DFT results

Q: What does HSE06 hybrid DFT give for Cu4Zn2Si2Se7S (space group Pm)?
A: The highest zone-centre vibration of the computed cell is 475.2 cm⁻¹ and the energy of mixing from Cu2ZnSiS4 and Cu2ZnSiSe4 in the Pmn21 structure is 0.184 meV/atom.

Q: What does GGA-PBEsol give for TaPd2 (space group Immm) (-0.75% uniaxial strain along [001])?
A: The lowest optical phonon at the zone centre (negative if imaginary) is 120.5 cm⁻¹.

Q: What does GFN1-xTB (tight binding) give for tetragonal ordered Ga0.5Al0.5P (space group #115)?
A: The volume is 21.9 Å³ per atom.

Task: estimate the BEEF-vdW result for Cd3Mg3S5Te (space group P3m1).
Answer: calculated band gap 0.21 eV